r2SCAN+rVV10 predicts that orthorhombic C10H18N4O2 (space group P2_12_12) has a number of electrons in occupied 2p states per N atom of 3.7 and a mean energy of the filled nitrogen 2p states measured from the valence band edge of -4.94 eV.
DFT-r2SCAN predicts that triclinic Pr2MoB2O9 (space group P-1) has a number of electrons in occupied 2p states per O atom of 4.8 and a mean energy of the filled oxygen 2p states measured from the valence band edge of -2.48 eV.
DFT-r2SCAN predicts that monoclinic MgGa2F6 (space group C2/c) has a number of electrons in occupied 4s states per Ga atom of 0.8, a mean energy of the filled gallium 4s states measured from the valence band edge of -4.44 eV, a number of electrons in occupied 4p states per Ga atom of 0.9, a mean energy of the filled gallium 4p states measured from the valence band edge of -3.16 eV, a number of electrons in occupied 2p states per F atom of 5.6 and a mean energy of the filled fluorine 2p states measured from the valence band edge of -3.74 eV.
DFT-r2SCAN gives hexagonal Lu3Co11B4 (space group P6/mmm) a number of electrons in occupied 2p states per B atom of 2.7 and a boron 2p band centre (filled states only, Fermi level at zero) of -4.21 eV.
DFT-r2SCAN predicts that tetragonal SrPdAl3 (space group I4mm) has a number of electrons in occupied 4d states per Pd atom of 9.4, a palladium 4d band centre (filled states only, Fermi level at zero) of -3.60 eV, a number of electrons in occupied 3p states per Al atom of 2.3 and an aluminum 3p band centre (filled states only, Fermi level at zero) of -2.66 eV.
r2SCAN+U+rVV10 gives rhombohedral TlAg2MoCl6 (space group R-3) a number of electrons in occupied 6s states per Tl atom of 2.0, a mean energy of the filled thallium 6s states measured from the valence band edge of -3.64 eV, a number of electrons in occupied 6p states per Tl atom of 0.7, a number of electrons in occupied 4d states per Ag atom of 9.9, a mean energy of the filled silver 4d states measured from the valence band edge of -1.70 eV and a number of electrons in occupied 4d states per Mo atom of 4.5.
DFT-r2SCAN predicts that La2Fe2Sn2C (space group C2/m) has a number of electrons in occupied 5s states per Sn atom of 1.4, a tin 5s band centre (filled states only, Fermi level at zero) of -7.67 eV, a number of electrons in occupied 5p states per Sn atom of 3.0, a tin 5p band centre (filled states only, Fermi level at zero) of -2.41 eV, a number of electrons in occupied 2p states per C atom of 3.2 and a carbon 2p band centre (filled states only, Fermi level at zero) of -3.27 eV.
r2SCAN+rVV10 gives orthorhombic Cs5NbS4F2 (space group Amm2) a number of electrons in occupied 5p states per Cs atom of 6.0, a mean energy of the filled cesium 5p states measured from the valence band edge of -7.38 eV, a number of electrons in occupied 4d states per Nb atom of 3.8, a mean energy of the filled niobium 4d states measured from the valence band edge of -2.01 eV, a number of electrons in occupied 3p states per S atom of 4.9 and a mean energy of the filled sulfur 3p states measured from the valence band edge of -1.08 eV.
r2SCAN+rVV10 predicts that monoclinic CrTa2S6 (space group C2/m) has a number of electrons in occupied 3d states per Cr atom of 4.8, a mean energy of the filled chromium 3d states measured from the valence band edge of -1.93 eV, a number of electrons in occupied 5d states per Ta atom of 3.6, a number of electrons in occupied 3p states per S atom of 4.5 and a mean energy of the filled sulfur 3p states measured from the valence band edge of -3.18 eV.
DFT-r2SCAN predicts that orthorhombic La3Ga5 (space group Cmcm) has a number of electrons in occupied 4p states per Ga atom of 2.0 and a gallium 4p band centre (filled states only, Fermi level at zero) of -2.16 eV.
r2SCAN+rVV10 gives orthorhombic LiAlS3O6Cl4 (space group Pnma) a number of electrons in occupied 2p states per O atom of 4.7 and a mean energy of the filled oxygen 2p states measured from the valence band edge of -3.42 eV.
DFT-r2SCAN gives monoclinic Na3BS3 (space group C2/c) a number of electrons in occupied 2p states per B atom of 2.3, a number of electrons in occupied 3p states per S atom of 4.9 and a mean energy of the filled sulfur 3p states measured from the valence band edge of -1.93 eV.